Task: estimate the r2SCAN meta-GGA result for Au3GaSb2 (I4/mmm).
Answer: formation energy from the elements -0.04 eV/atom

Task: estimate the DFT (PBEsol) result for Rb2SnBrCl3I2 (Fmm2).
Answer: formation energy from the elements -1.35 eV/atom

Task: estimate the DFT-LDA result for Ir2B3 (P63/mmc).
Answer: formation energy from the elements -0.14 eV/atom

Task: estimate the HSE06 hybrid DFT result for Ru2RhAl3 (Cmmm).
Answer: formation energy from the elements -1.05 eV/atom

Q: What does DFT (PBEsol) give for AgZrSe2 (P-3m1)?
A: The formation energy from the elements is -0.87 eV/atom.

Q: What does PET-OMat-S+D3(BJ) (machine-learned potential) give for Hg3PbS3Te (Pmn2_1)?
A: The formation energy from the elements is -0.24 eV/atom.

Q: What does optB88-vdW give for LuAlBr6 (C2)?
A: The formation energy from the elements is -1.86 eV/atom.

Q: What does DFT (PBEsol) give for Pt4S3O (I-42m)?
A: The formation energy from the elements is -0.40 eV/atom.

Task: estimate the DFT-LDA result for ordered GaP0.4As0.4Sb0.2 (I-4m2).
Answer: formation energy from the elements -0.28 eV/atom

Task: estimate the HSE06 hybrid DFT result for Ga2Al3P3N2 (R3m).
Answer: formation energy from the elements -0.50 eV/atom

Task: estimate the DFT (PBEsol) result for La2YInN (P4/mmm).
Answer: formation energy from the elements -0.98 eV/atom

Q: What does DFT-LDA give for PbGe3O8 (Cmmm)?
A: The formation energy from the elements is -1.75 eV/atom.